First-principles data

At the transition-state theory on optB88-vdW//r2SCAN+rVV10 level, the reaction [C2H3O2]* + Hf(MeCp)2Me(OMe) → Me* + [C2H3O2]Hf(MeCp)2(OMe) (Hf(MeCp)2Me(OMe) = methoxo(methyl)bis(methylcyclopentadienyl)hafnium) at a full inhibitor layer of acetic acid (bound by AcOH + OH* → C2H3O2* + H2O; 3.4 per nm²), less one molecule per cell, on amorphous SiO2 with 4.1 OH per nm² (1.45 nm² cell, gas at 10 Pa) (remark: not checked against measurements; an unconfirmed saddle; one patch of a glass that a learned potential made; the separated products may be too high; the slab has a lower form; with estimated vibrations) shows a log₁₀ of the net reaction rate per surface site (s⁻¹) at 150 °C, side reactions ignored of -12.2, a log₁₀ of the net reaction rate per surface site (s⁻¹) at 250 °C, side reactions ignored of -10.1 and a log₁₀ of the net reaction rate per surface site (s⁻¹) at 350 °C, side reactions ignored of -8.7.